- ZnRhRuTi, (110) surface slab, about 8 Å thick, with Ir for the outermost Rh: PBEsol calculated band gap Eg 0.00 eV
- GaPtRh₆ (C2/m, #12), neutral Ga-on-Rh antisite defect (Ga(Rh)) (next to 2 Ga, 2 Pt and 8 Rh), 32-atom cell: HISS DOS near EF (about ±0.4 eV) 0.632 states/eV per atom